First-principles data

At the optB88-vdW//rev-vdW-DF2 level, the reaction Mo(CH2CHCH2)Cp(CO)2* → Mo(CH2CHCH2)Cp(CO)* + CO* on Mo(321) precovered with 6.6 CO per nm² (1.67 nm² cell) (remark: the same calculation in rev-vdW-DF2 missed its lab check on clean surfaces' barriers; the saddle has no imaginary mode on a rigid slab; the clean surface was searched harder than the layer; the saddle is mainly another motion than the bond's breaking) shows an E_TS(covered) − E_TS(clean), both relative to the gas phase of 1.36 eV.
According to RPBE//rev-vdW-DF2, the decomposition of surface-bound RhF₆ to surface-bound RhF₅ and F on Rh(111) with 5.0 coadsorbed C₂H₅ per nm² (1.01 nm² of surface per periodic cell) (remark: it binds differently on the clean surface) has an E_TS(covered) − E_TS(clean), both relative to the gas phase of 0.81 eV.